First-principles data

* HfMn2MgO6 [R3]: GGA-PBEsol volume 10.6 Å³/atom
* SnZrHf4N8 [Amm2], -2.4% uniaxial strain along [010]: r²SCAN energy relative to the unstrained cell 12.76 meV/atom, uniaxial stress, positive in tension -14.22 GPa
* AlPd3 [P63/mmc]: r²SCAN lattice constant a 5.541 Å, lattice constant c 4.376 Å, density 9.884 g/cm³, mean distance to the nearest neighbour 2.696 Å
* Ta8V [I4/mmm]: vdW-DF2 density of states within about 0.2 eV of the Fermi level 1.556 states/eV per atom
* Au2CuSb [P4/mmm]: SCAN (remark: doubtful: it includes the strain energy of another functional's geometry) formation energy 0.08 eV/atom
* InHf2C MAX phase, -1% uniaxial strain along [1-100]: GGA-PBEsol density of states within about 0.2 eV of the Fermi level 0.246 states/eV per atom, energy relative to the unstrained cell 1.491 meV/atom, uniaxial stress, positive in tension -2.724 GPa
* TaNb2Ru8Co [Cm], -1.5% biaxial strain in the (001) plane: GGA-PBEsol volume 13.7 Å³/atom
* Pd2Co [C2/m], spins alternating (010) planes: r²SCAN density 10.71 g/cm³, mean distance to the nearest neighbour 2.591 Å
* NiTi4Hf2Sb [Pm]: r2SCAN+SOC density of states within about 0.2 eV of the Fermi level 0.896 states/eV per atom
* Zn3Al2S5Se [R3], +2% biaxial strain in the (0001) plane: HSE calculated band gap 3.23 eV
* ordered Cd0.8Hg0.2O [C2/m], +3.6% biaxial strain in the (001) plane: GGA-PBEsol volume 13.7 Å³/atom
* La5BaSe8 [I-4]: SevenNet-0 (machine-learned potential) lowest optical phonon at the zone centre (negative if imaginary) 51.13 cm⁻¹